At the r2SCAN+D3(BJ)-ATM level, Rb2NaZrOF5 (space group I4mm) shows a volume of 16.3 Å³/atom.
According to PBEsol, rhombohedral Ga3VZr2 (space group R-3m, rhombohedral) has a volume of 16.6 Å³/atom.